Calculated properties

With SevenNet-l3i5 (machine-learned potential), we obtain for Ca2N2S (C2/c) (under uniaxial strain of +1.6% in the [010] direction, other dimensions fixed) (remark: without LO-TO splitting) a highest zone-center phonon frequency of 1664 cm-1.